[r2SCAN+U+rVV10] Ba1 Cu2 O10 Pt1 Sr2 Y2 (space group Cm): shear modulus = 54 GPa, Young's modulus = 141 GPa
[r²SCAN] Al3 Ca2 Fe1 Sc2 (space group P4/mmm): density = 2.93 g/cm³, energy above competing phases = 227 meV/atom, cohesive energy = 3.58 eV/atom, states at Fermi level = 0.60 per eV per atom
[r²SCAN] KBaBiO4 (space group P4/nmm): formation energy = -1.82 eV per atom
[PBEsol+DMFT at 600 K with a fixed double counting] Fe1 Nb1 Si1 (space group Pnma): magnetic ions' share of the states at the poorer edge of the gap by DMFT, taken as 0 if there is no gap or a wide band sets it = 0.00 %
[r2SCAN+rVV10] ordered PbTe0.75Se0.25 (space group P2/c): formation energy = -0.52 eV per atom
[r²SCAN] chalcopyrite MgSnP2: density = 3.40 g/cm³, energy above competing phases = -10 meV/atom, cohesive energy = 3.35 eV/atom
[r²SCAN] (111)-oriented Bi1 Li2 S3 surface (space group P-1): surface energy = 0.32 J/m²
[r²SCAN] (112)-oriented Ba1 Pd2 Sb2 surface (space group P4/nmm): work function = 3.72 eV
[r²SCAN] CaCuBi (space group P63/mmc), (0001) surface: surface energy = 0.79 J/m²
[r²SCAN] (210)-oriented ordered MgSn0.5Ge0.5N2 surface (space group Pc) (remark: may be polar): surface energy = 1.84 J/m²
[r2SCAN+rVV10] Al2 Be1 N4 Si1 (space group I-4): calculated band gap = 3.99 eV
[r²SCAN] Al2 B2 Fe1 (space group P4/mbm): volume = 9.5 Å³ per atom
[r2SCAN+rVV10] AlHS (space group Pnnm): bulk modulus = 19 GPa
[r²SCAN] YO(OH) (space group P21/m): calculated band gap = 4.78 eV
[r²SCAN] Fe7 Ni3 (space group C2/m): formation energy = -0.04 eV per atom
[r²SCAN] Th2TcAl3 (space group P63/mmc): tensile strain at the peak stress = 18 %, ideal tensile strength along c = 15.22 GPa